## Mg₃Y₂La (P4/mmm, #123)
DFT-r2SCAN results
remark: without LO-TO splitting
ω_max(Γ): 223 1/cm

## MgLiCuSnS4 (I-4)
SevenNet-l3i5 (machine-learned potential) results
remark: without LO-TO splitting
ω_max(Γ): 357 1/cm

## Ca₃Al₂O₆ (I4/mmm, #139)
r2SCAN+D3(BJ) results
remark: without LO-TO splitting
ω_max(Γ): 787 1/cm

## ScRuCo₂C (P4/mmm, #123), (001) in-plane biaxial strain of +2%
DFT-PBEsol results
remark: without LO-TO splitting
ω_max(Γ): 619 1/cm